DFT results

When Ir substituting for Se in β-InSe (P63/mmc) (1 in 16) is calculated with MACE-MPA-0 (machine-learned potential) (remark: doubtful: it includes the strain energy of another functional's geometry), the substitution energy E_sub is 3.7 eV.
We ran HSE06 on Sr₂Au₂Ge₃ (No. 11) and found that its mean density of states in a window of roughly ±0.4 eV centred on EF is 0.264 states/eV per atom.